First-principles data

LAK on r2SCAN geometries run on InGaZnO₄ (amorphous, low density, 4.75 g/cm³), O atom (bonded to 2 In and 1 Zn; 3.50 Å from the defect) at interstitial H (charge -1; as a hydroxyl; nearest metals In at 2.6 Å, Zn at 2.7 Å, In at 2.7 Å, Ga at 3.0 Å and Ga at 3.1 Å) (remark: such values missed their lab check; a learned potential made the glass; metals trap two of the electrons, and in HSE06 such forms are almost never as stable as charge +1) finished: oxygen-17 quadrupolar coupling C_Q = 4.25 MHz